{"compound": "baddeleyite (ZrO₂)", "system": "La(Zr) defect, net magnetization 1 μB (q = 0), 0 μB (q = -1)", "method": "r2SCAN meta-GGA", "remark": "the same atoms are lower as another defect; the host also self-traps holes; such energies were too low in their lab check", "vertical photoionization energy for hole emission from charge state 0 [eV]": 1.37}